First-principles data

When tetragonal Mg2SeS (P-4m2) ([100] axis strained uniaxially by -1%) is calculated with LDA, the strain energy E_s is 0.391 meV per atom and the uniaxial stress (tension positive) is -0.522 GPa.
When tetragonal Mg2ZnO3 (I4/mmm) (+1% biaxial strain in (100), no Poisson relaxation) is calculated with MACE-MPA-0 (machine-learned potential), the strain energy E_s is 2.308 meV per atom and the half-trace of the in-plane stress tensor (compression negative) is 3.672 GPa.
We ran Stillinger-Weber (force field) on Hg4Zn3Se2Te5 (R3m) (+3% shear strain between [1-100] and [0001]) and found that its strain energy E_s is 1.392 meV per atom and its shearing stress (τ) is 0.503 GPa.
We ran HSE06 on tetragonal HfScIr2 (P4_2/mmc) ([100] axis strained uniaxially by +1.2%) and found that its strain energy E_s is -12.15 meV per atom and its uniaxial stress (tension positive) is -2.049 GPa.
We ran MACE-MPA-0 (machine-learned potential) on B5PAs3Sb (R3m) (-1% biaxial strain in the (0001) plane) and found that its strain energy E_s is 2.650 meV per atom and its half-trace of the in-plane stress tensor (compression negative) is -2.946 GPa.
When Ti2GaN MAX phase ([1-100] axis strained uniaxially by -0.8%) is calculated with PET-MAD-S 1.6 (machine-learned potential), the strain energy E_s is 0.634 meV per atom and the uniaxial stress (tension positive) is -1.935 GPa.
We ran r²SCAN on monoclinic Tl2Cu2ZrSe4 (C2/m) (+0.5% equibiaxial strain in (001)) and found that its strain energy E_s is 0.256 meV per atom and its half-trace of the in-plane stress tensor (compression negative) is 0.421 GPa.
We ran r²SCAN on HfZrAg8 (C2/m) (+3.6% uniaxial strain along [100]) (remark: doubtful) and found that its strain energy E_s is 6.078 meV per atom.
We ran r²SCAN on Cd3Zn5S6Te2 (P3m1) (-1.6% biaxial strain in the (0001) plane) and found that its strain energy E_s is 4.395 meV per atom and its half-trace of the in-plane stress tensor (compression negative) is -1.878 GPa.
We ran LDA on HfZrIr2Co2In2 (P-4m2) (-0.8% biaxial strain in the (001) plane) (remark: doubtful) and found that its strain energy E_s is 0.308 meV per atom.
When CsCrTe2 (R3m) (+1% biaxial strain in the (0001) plane, other dimensions held) is calculated with MACE-MPA-0 (machine-learned potential), the strain energy E_s is 1.520 meV per atom and the half-trace of the in-plane stress tensor (compression negative) is 0.704 GPa.
When Pb5CdSe3Te3 (P3m1) (-4.5% biaxial strain in the (11-20) plane, other dimensions held) is calculated with HSE06 (remark: doubtful: two programs disagree under PBEsol), the strain energy E_s is 48.43 meV per atom.
When tetragonal Zn4SSePo2 (I-42m) (uniaxial [110] strain of +3%, laterally clamped) is calculated with GGA-PBEsol, the strain energy E_s is 5.759 meV per atom and the uniaxial stress (tension positive) is 2.558 GPa.
We ran PET-MAD-S 1.6+D3(BJ) (machine-learned potential) on ZrSnS2Se2 (P3m1) (+2.4% biaxial strain in the (0001) plane) and found that its strain energy E_s is 12.91 meV per atom and its half-trace of the in-plane stress tensor (compression negative) is 3.383 GPa.
We ran GGA-PBEsol on orthorhombic CsPbBr3 (Pnma) (+2% uniaxial strain along [001]) and found that its strain energy E_s is 0.743 meV per atom and its uniaxial stress (tension positive) is 0.325 GPa.
We ran PET-MAD-S 1.6 (machine-learned potential) on rhombohedral LaCuO3 (R-3c) ([11-20] axis strained uniaxially by +2%) and found that its strain energy E_s is 2.180 meV per atom and its uniaxial stress (tension positive) is 3.288 GPa.
When cubic BaSrAgBi (F-43m) (+2% biaxial strain in (111), no Poisson relaxation) is calculated with r²SCAN, the strain energy E_s is 5.548 meV per atom and the half-trace of the in-plane stress tensor (compression negative) is 1.328 GPa.
We ran MACE-MPA-0 (machine-learned potential) on rhombohedral AuSbO2 (R-3m) (-2% equibiaxial strain in (0001)) and found that its strain energy E_s is 4.118 meV per atom and its half-trace of the in-plane stress tensor (compression negative) is -1.936 GPa.
We ran GFN1-xTB (tight binding) on rhombohedral Pb4STe3 (R-3m) (+3% biaxial strain in (0001), no Poisson relaxation) and found that its strain energy E_s is 32.09 meV per atom and its half-trace of the in-plane stress tensor (compression negative) is 5.729 GPa.
We ran MACE-MPA-0 (machine-learned potential) on 2H-BaNiO3 (P63/mmc) (+1% biaxial strain in the (0001) plane) and found that its strain energy E_s is 1.911 meV per atom and its half-trace of the in-plane stress tensor (compression negative) is 2.232 GPa.
When InAl5P3Sb3 (P3m1) (-0.8% biaxial strain in the (0001) plane) is calculated with r²SCAN, the strain energy E_s is 1.475 meV per atom and the half-trace of the in-plane stress tensor (compression negative) is -1.112 GPa.
We ran Stillinger-Weber (force field) on trigonal Hg3ZnS2Te2 (P3m1) (+2.4% biaxial strain in (0001), no Poisson relaxation) and found that its strain energy E_s is 11.56 meV per atom and its half-trace of the in-plane stress tensor (compression negative) is 2.700 GPa.
We ran MACE-MPA-0 (machine-learned potential) on rhombohedral Ca2PbBiO6 (R3) (-1% equibiaxial strain in (10-10)) and found that its strain energy E_s is 1.432 meV per atom and its half-trace of the in-plane stress tensor (compression negative) is -1.547 GPa.
We ran PET-MAD-S 1.6 (machine-learned potential) on cubic LiScPdGe (P-43m) (-1.5% biaxial strain in (111), no Poisson relaxation) and found that its strain energy E_s is 4.960 meV per atom and its half-trace of the in-plane stress tensor (compression negative) is -3.351 GPa.